crystal  case  theory  remark  Bader charge of C (ground state) [e]  Bader charge of C (with the core hole, counting its charge) [e]  adsorbate's gain of Bader electrons with the core hole (which overstates the charge transfer)
Ir(111), with a quarter layer of O in fcc hollows (2×2)  C atom (bonded to 2 C and 2 Co) of intact adsorbed dicobalt hexacarbonyl tert-butylacetylene, coverage 0.98 per nm²  r2SCAN on r2SCAN+rVV10 geometries  at best metastable, as a reacted form is lower  -0.32  -1.18  0.81